According to rev-vdW-DF2, the band of the O-H stretch of hydrogen-bonded OH bonded to two Hf (the higher in wavenumber of 2 such; one mode per cell) at the reacting site after the step O-H* + MoO2Cl2 → O-MoO2Cl* + HCl on hydroxyl-covered monoclinic HfO2(001) with 7.6 bridged OH groups per nm² (slab model with a cell area of 1.1 nm²) (remark: such values missed their lab check in r2SCAN+rVV10; the product may have lower forms) has a harmonic wavenumber of 3152 cm-1.
At the r2SCAN+rVV10 level, the band of the O-H stretch of hydrogen-bonded OH bonded to two Al and Zn (the lower in wavenumber of 2 such; one mode per cell) at the reacting site after the step O-SiMe3* + ZnEt2 → O-ZnEt* + SiMe3Et (earlier: SiMe3(NMe2) binds at O-H and loses NMe2 as HNMe2) on hydroxylated α-Al2O3(0001), with 15.3 bridging OH per nm² (1.4 nm² cell) (remark: such values missed their lab check in r2SCAN+rVV10; the product may have lower forms) shows a harmonic wavenumber of 3518 cm-1 and a harmonic wavenumber with D in place of H of 2561 cm-1.
At the r2SCAN+rVV10 level, the band of the B-O stretch of O bonded to B and Si (one mode per cell) at the reacting site after the step O-H* + BCl3 → O-BCl2* + HCl on α-cristobalite SiO2(101) with 4.9 single silanols per nm² (1.6 nm² cell) (remark: such values missed their lab check in r2SCAN+rVV10; the product may have lower forms) shows a harmonic wavenumber of 1370 cm-1 and a harmonic wavenumber with D in place of H of 1370 cm-1.
According to r2SCAN+rVV10, the band of the antisymmetric deformation of CH3 bonded to three Mo (the higher in wavenumber of 2 such; one mode per cell) at the reacting site after the step AlMe2(OiPr) → AlMe(OiPr)* + Me* on bare Mo(110) (1.1 nm² cell) (remark: such values missed their lab check in r2SCAN+rVV10; the product may have lower forms) has a harmonic wavenumber of 1346 cm-1 and a harmonic wavenumber with D in place of H of 975 cm-1.